Computed values

r²SCAN run on K1 Pd1 Se2 (R-3m) finished: rigidity modulus = 11 GPa, Young's modulus = 30 GPa
r²SCAN run on aluminium orthoborate (AlBO₃) (P6₃22) finished: rigidity modulus = 143 GPa, Young's modulus = 351 GPa
r2SCAN+rVV10 run on scrutinyite (plumbic oxide) finished: rigidity modulus = 46 GPa, Young's modulus = 123 GPa
r2SCAN+rVV10 run on As1 Cd2 In1 S2 (Cmc2₁) finished: rigidity modulus = 19 GPa, Young's modulus = 52 GPa
r2SCAN+U run on Ba2Sr2HgMn2O9 (P321) finished: rigidity modulus = 49 GPa, Young's modulus = 126 GPa
r²SCAN run on O7 Te2 Y2 (P4₂/ncm) finished: rigidity modulus = 48 GPa, Young's modulus = 125 GPa
r²SCAN run on Br1 I1 Zr1 (Pnnm) finished: rigidity modulus = 14 GPa, Young's modulus = 34 GPa
r2SCAN+rVV10 run on Bi2 Cd1 Pt2 Y1 (I-42d) finished: rigidity modulus = 35 GPa, Young's modulus = 94 GPa